DFT results

With r2SCAN+rVV10, we obtain for B2IrPrRh2 [#65] a mass density of 11.47 g cm⁻³, an energy relative to competing phases of 34 meV atom⁻¹ and a DOS at the Fermi level of 0.47 per eV per atom.